WC run on K2S (space group Fm-3m), neutral K_{i} center, 24-atom cell, K-rich (remark: doubtful: it includes the strain energy of another functional's geometry) finished: formation enthalpy = 1.21 eV
LDA run on ordered Ge0.25Si0.75O2 (space group P2/m), neutral v_{Si} center (site 2 of 2), 48-atom cell, from the pure elements (remark: doubtful: it includes the strain energy of another functional's geometry) finished: formation enthalpy = 14.42 eV
PET-OMat-S (machine-learned potential) run on ordered Hf0.75Zr0.25O2 (space group P-4m2), neutral v_{Hf} center (site 2 of 2), 48-atom cell, from the pure elements finished: formation enthalpy = 16.14 eV
PBE run on CaSO4 (space group F-43m), neutral v_{S} center, 24-atom cell, from the pure elements finished: formation enthalpy = 13.83 eV
r²SCAN run on NaMnO2 (space group P-1), neutral v_{Mn} center, 32-atom cell, from the pure elements (remark: doubtful: it includes the strain energy of another functional's geometry) finished: formation enthalpy = 5.26 eV
r²SCAN run on InGa2AlSb4 (space group Pmm2), neutral v_{Sb} center (next to 2 Al and 2 Ga), 32-atom cell, from the pure elements (remark: doubtful: it includes the strain energy of another functional's geometry) finished: formation enthalpy = 3.53 eV
PBEsol run on cubic Na2S, neutral v_{S} center, 48-atom cell, S-rich finished: formation enthalpy = 4.02 eV
r²SCAN run on PdCd3 (space group Pm-3m), neutral v_{Cd} center, 32-atom cell, Pd-rich finished: formation enthalpy = 0.20 eV
PBE run on ordered GeS0.5Te0.5 (space group Cm), neutral Ge_{i} center, 36-atom cell, from the pure elements finished: formation enthalpy = 1.23 eV
PET-OMAD-S (machine-learned potential) run on Bi2Sb2STe5 (space group P1), neutral v_{Te} center (site 1 of 5), 30-atom cell, from the pure elements finished: formation enthalpy = 1.17 eV
PBE+D3(BJ) run on ordered Si0.5Ge2.5N4 (space group Pm), neutral v_{N} center (site 1 of 8), 28-atom cell, from the pure elements (remark: doubtful: it includes the strain energy of another functional's geometry) finished: formation enthalpy = 3.50 eV
PBE+D3(BJ) run on HfSnSe4 (space group P-3m1), neutral H_{i} center, 24-atom cell, from the pure elements finished: formation enthalpy = 0.62 eV
r²SCAN run on Ga2BP3 (space group Cc), neutral B_{Ga} center (site 1 of 2), 36-atom cell, from the pure elements finished: formation enthalpy = 1.15 eV
r²SCAN run on RuAl2 (space group I4/mmm), neutral Al_{Ru} center, 27-atom cell, Al-rich (remark: doubtful: it includes the strain energy of another functional's geometry) finished: formation enthalpy = 0.53 eV
PBEsol run on NbTi3Si3Ge (space group Pm), neutral Si_{Ti} center (site 3 of 3), 32-atom cell, from the pure elements finished: formation enthalpy = 1.31 eV
PET-OMat-S (machine-learned potential) run on C54 TiSi2, neutral v_{Ti} center, 36-atom cell, Ti-rich finished: formation enthalpy = 3.74 eV
r2SCAN+D3(BJ) run on HgSnCO (space group R3m), neutral v_{Hg} center, 64-atom cell, from the pure elements (remark: doubtful: it includes the strain energy of another functional's geometry) finished: formation enthalpy = 2.46 eV
PET-OMat-S (machine-learned potential) run on ZnGeN2 (space group P3m1), neutral H_{i} center, 36-atom cell, from the pure elements finished: formation enthalpy = 0.31 eV
SevenNet-0+D3(BJ) (machine-learned potential) run on zinc-blende InAs (space group F-43m), neutral Li interstitial, 32-atom cell, In-rich finished: formation enthalpy = -0.78 eV
PBEsol+D3(BJ) run on Mg2Zn2S3Se (space group P3m1), neutral v_{S} center (next to 1 Mg and 3 Zn), 32-atom cell, from the pure elements (remark: doubtful: it includes the strain energy of another functional's geometry) finished: formation enthalpy = 4.34 eV
r²SCAN run on Hf4CN3 (space group Cmmm), neutral C_{N} center (site 2 of 2), 32-atom cell, from the pure elements (remark: doubtful: it includes the strain energy of another functional's geometry) finished: formation enthalpy = 1.16 eV
r²SCAN run on Au4Al5Zn3 (space group P-42m), neutral v_{Al} center (site 1 of 4), 24-atom cell, from the pure elements (remark: doubtful: it includes the strain energy of another functional's geometry) finished: formation enthalpy = 1.71 eV
PET-OMAD-S (machine-learned potential) run on GeSb2S4 (space group R3m), neutral Sb_{i} center, 28-atom cell, from the pure elements (remark: doubtful: it includes the strain energy of another functional's geometry) finished: formation enthalpy = 1.37 eV
PBE run on BaSr2Ti2SnO9 (space group P3m1), neutral Ti_{Sr} center (site 1 of 2), 30-atom cell, from the pure elements finished: formation enthalpy = 2.74 eV
PET-OMat-S (machine-learned potential) run on HfTiNbN3 (space group Imm2), neutral Nb_{Ti} center, 30-atom cell, from the pure elements finished: formation enthalpy = 1.53 eV
PBE run on Li2PdIn (space group F-43m), neutral In-on-Li antisite (next to 4 In and 4 Li), 32-atom cell, from the pure elements finished: formation enthalpy = 0.49 eV
SCAN run on ordered AlP0.8As0.2 (space group Cm), neutral v_{P} center (site 1 of 2), 30-atom cell, from the pure elements (remark: doubtful: it includes the strain energy of another functional's geometry) finished: formation enthalpy = 4.74 eV
AM05 run on ordered Si0.0625Ge0.9375 (space group P3m1), neutral Si_{Ge} center (site 4 of 15), 48-atom cell, Ge-rich (remark: doubtful: it includes the strain energy of another functional's geometry) finished: formation enthalpy = -0.18 eV
PET-OMAD-S (machine-learned potential) run on Sn3In (space group Pm-3m), neutral Sn vacancy, 32-atom cell, In-rich finished: formation enthalpy = 0.48 eV
PBEsol run on MoNiP (space group P-62m), neutral v_{P} center (3-fold site), 27-atom cell, from the pure elements finished: formation enthalpy = 3.29 eV
PBEsol+D3 run on GeSi2N4 (space group Pm), neutral Si_{Ge} center (site 2 of 2), 28-atom cell, from the pure elements (remark: doubtful: it includes the strain energy of another functional's geometry) finished: formation enthalpy = -2.66 eV
LDA run on TlCl (space group Fm-3m), neutral v_{Tl} center, 32-atom cell, Cl-rich (remark: doubtful: it includes the strain energy of another functional's geometry) finished: formation enthalpy = 0.31 eV